Computed values

bare θ-TaN(0001), ending in Ta | RPBE ΔSCF on r2SCAN+rVV10 geometries (remark: its lab check passed, but had no case like this; its calibration, in a metal, may not carry over) | Ta 4f7/2 core-electron binding energy (CEBE) in the bulk interior, with respect to EF and calibrated to a single experimental line 23.37 eV